* gas-phase dissociative ionization e⁻ + Me2NNH2 → NMe2 + NH2⁺ + 2 e⁻, parent molecule: 1,1-dimethylhydrazine: CCSD(T)//ωB97X-D3(BJ) thermochemical threshold energy at 0 K 13.71 eV
* gas-phase dissociative electron attachment e⁻ + SnMe3(tBu) → SnMe3⁻ + tBu: r2SCAN-D4//ωB97X-D3(BJ) (remark: not checked against measurements) thermochemical threshold energy at 0 K 0.71 eV
* the gas-phase dissociative ionization e⁻ + PO(OH) → PO + OH⁺ + 2 e⁻: ωB97M-V//ωB97X-D3(BJ) (remark: not checked against measurements) thermochemical threshold energy at 0 K 17.78 eV
* gas-phase dissociative electron attachment e⁻ + BCl(NEtMe) → BCl + NEtMe⁻: CCSD(T)//ωB97X-D3(BJ) (remark: not checked against measurements) thermochemical threshold energy at 0 K 2.92 eV
* the gas-phase dissociative electron attachment e⁻ + PH2(NHtBu) → PH2 + NHtBu⁻: CCSD(T)//ωB97X-D3(BJ) (remark: not checked against measurements) thermochemical threshold energy at 0 K 2.23 eV
* gas-phase dissociative ionization e⁻ + ZrMe(OMe) → ZrMe⁺ + OCH3 + 2 e⁻: PBE0-D3(BJ)//ωB97X-D3(BJ) (remark: not checked against measurements; a ground state's spin is unsure) thermochemical threshold energy at 0 K 11.02 eV
* gas-phase dissociative ionization e⁻ + ZrMe3 → ZrMe2 + CH3⁺ + 2 e⁻: ωB97M-V//ωB97X-D3(BJ) (remark: not checked against measurements; a ground state's spin is unsure) thermochemical threshold energy at 0 K 12.95 eV
* gas-phase ion-pair formation e⁻ + ZnCpCl → ZnCp⁺ + Cl⁻ + e⁻: B2GP-PLYP-D3(BJ)//ωB97X-D3(BJ) (remark: not checked against measurements) thermochemical threshold energy at 0 K 8.32 eV
* the gas-phase ion-pair formation e⁻ + GeH3Cl → GeH2Cl⁺ + H⁻ + e⁻: r2SCAN-D4//ωB97X-D3(BJ) (remark: not checked against measurements) thermochemical threshold energy at 0 K 10.81 eV
* gas-phase dissociative electron attachment e⁻ + MoMeCl2 → MoMeCl⁻ + Cl: PBE0-D3(BJ)//ωB97X-D3(BJ) (remark: not checked against measurements) thermochemical threshold energy at 0 K 2.57 eV
* gas-phase dissociative electron attachment e⁻ + CuCl(py) → Cu(py) + Cl⁻, py: pyridine: PBE0-D3(BJ)//ωB97X-D3(BJ) (remark: not checked against measurements) thermochemical threshold energy at 0 K 1.44 eV
* gas-phase dissociative ionization e⁻ + ZnH(SiMe3) → ZnH + SiMe3⁺ + 2 e⁻: r2SCAN-D4//ωB97X-D3(BJ) (remark: not checked against measurements) thermochemical threshold energy at 0 K 8.98 eV
* the gas-phase dissociative ionization e⁻ + CoCl(NH2) → CoCl⁺ + NH2 + 2 e⁻: r2SCAN-D4//ωB97X-D3(BJ) (remark: not checked against measurements; an electronic state is unsure) thermochemical threshold energy at 0 K 12.10 eV
* gas-phase ion-pair formation e⁻ + SnMe(NH2)2 → Sn(NH2)2⁺ + CH3⁻ + e⁻: PBE0-D3(BJ)//ωB97X-D3(BJ) (remark: not checked against measurements) thermochemical threshold energy at 0 K 9.33 eV
* gas-phase dissociative ionization e⁻ + GaMe(tBu) → Ga(tBu) + CH3⁺ + 2 e⁻: r2SCAN-D4//ωB97X-D3(BJ) (remark: not checked against measurements) thermochemical threshold energy at 0 K 11.66 eV
* the gas-phase dissociative ionization e⁻ + PFCl → PF + Cl⁺ + 2 e⁻: PBE0-D3(BJ)//ωB97X-D3(BJ) (remark: not checked against measurements) thermochemical threshold energy at 0 K 16.53 eV
* gas-phase dissociative ionization e⁻ + BMe3(PH3) → BMe3 + PH3⁺ + 2 e⁻: CCSD(T)//ωB97X-D3(BJ) (remark: not checked against measurements) thermochemical threshold energy at 0 K 9.87 eV
* HfClBr2 + Cl⁺ + 2e⁻ channel in the electron ionization of gas-phase HfCl2Br2: CCSD(T)//ωB97X-D3(BJ) (remark: not checked against measurements) thermochemical threshold energy at 0 K 18.09 eV
* gas-phase dissociative ionization e⁻ + HfCp(NMe2)2 → HfCp(NMe2)⁺ (rearranged) + NMe2 + 2 e⁻: PBE0-D3(BJ)//ωB97X-D3(BJ) (remark: not checked against measurements) thermochemical threshold energy at 0 K 9.23 eV
* gas-phase dissociative ionization e⁻ + InCl3(thf) → InCl3 + THF⁺ + 2 e⁻, thf: tetrahydrofuran: B2GP-PLYP-D3(BJ)//ωB97X-D3(BJ) (remark: not checked against measurements) thermochemical threshold energy at 0 K 10.57 eV
* gas-phase electron-impact dissociative ionization e + SiHBr → SiBr⁺ + H + 2e: CCSD(T)//ωB97X-D3(BJ) (remark: not checked against measurements) thermochemical threshold energy at 0 K 10.34 eV
* gas-phase dissociative ionization e⁻ + InH2Ph → InHPh⁺ + H + 2 e⁻: PBE0-D3(BJ)//ωB97X-D3(BJ) (remark: not checked against measurements) thermochemical threshold energy at 0 K 9.03 eV
* gas-phase dissociative ionization e⁻ + HfMeCl → HfCl⁺ + CH3 + 2 e⁻: CCSD(T)//ωB97X-D3(BJ) (remark: not checked against measurements; spin-contaminated) thermochemical threshold energy at 0 K 10.06 eV
* gas-phase electron-impact dissociative ionization e + ZrH2F → ZrHF⁺ + H + 2e: B2GP-PLYP-D3(BJ)//ωB97X-D3(BJ) (remark: not checked against measurements) thermochemical threshold energy at 0 K 10.14 eV
* gas-phase dissociative ionization e⁻ + AsCl2(NHMe) → AsCl(NHMe)⁺ + Cl + 2 e⁻: B2GP-PLYP-D3(BJ)//ωB97X-D3(BJ) (remark: not checked against measurements) thermochemical threshold energy at 0 K 10.28 eV
* gas-phase electron-impact dissociative ionization W(NH3) + e⁻ → W⁺ + NH3 + 2e⁻: B2GP-PLYP-D3(BJ)//ωB97X-D3(BJ) (remark: not checked against measurements) thermochemical threshold energy at 0 K 8.72 eV
* CoH + O⁺ + 2e⁻ channel in the electron ionization of gas-phase Co(O)H: PBE0-D3(BJ)//ωB97X-D3(BJ) (remark: not checked against measurements) thermochemical threshold energy at 0 K 17.70 eV
* process e⁻ + SnH(CF3) → SnH + CF3⁻ (dissociative attachment, gas phase): ωB97M-V//ωB97X-D3(BJ) (remark: not checked against measurements) thermochemical threshold energy at 0 K 0.57 eV
* electron-induced dipolar dissociation of gaseous H3PO3 into HOPHO⁺ and OH⁻, parent molecule: phosphonic acid: B2GP-PLYP-D3(BJ)//ωB97X-D3(BJ) (remark: not checked against measurements) thermochemical threshold energy at 0 K 11.50 eV
* gas-phase reaction e + LaH2(NH2) → NH2⁺ + LaH2 + 2e: B2GP-PLYP-D3(BJ)//ωB97X-D3(BJ) (remark: not checked against measurements) thermochemical threshold energy at 0 K 15.23 eV
* gas-phase dissociative ionization e⁻ + BCl(NMe2)2 → BCl(NMe2)⁺ + NMe2 + 2 e⁻: B2GP-PLYP-D3(BJ)//ωB97X-D3(BJ) (remark: not checked against measurements) thermochemical threshold energy at 0 K 11.06 eV
* gas-phase dissociative electron attachment e⁻ + SiF3(dmae) → SiF2(dmae) + F⁻, dmae: 2-dimethylaminoethoxo: r2SCAN-D4//ωB97X-D3(BJ) (remark: not checked against measurements) thermochemical threshold energy at 0 K 3.37 eV